Computed values

At the DFT-LDA level, Cd1 S3 Zn2 in Imm2, No. 44 shows a formation energy from the elements of -0.8 eV atom⁻¹.
According to DFT (PBEsol), C3 Sn2 in I-4m2, No. 119 has an average volume per atom of 14 Å^3/atom.